Computed values

La<sub>4</sub>CuPdSn<sub>8</sub> (Cm); vdW-DF2 (remark: doubtful: it includes the strain energy of another functional's geometry); enthalpy of mixing ΔH<sub>mix</sub> from the Amm2 end members La<sub>2</sub>CuSn<sub>4</sub> and La<sub>2</sub>PdSn<sub>4</sub>: -4.004 meV per atom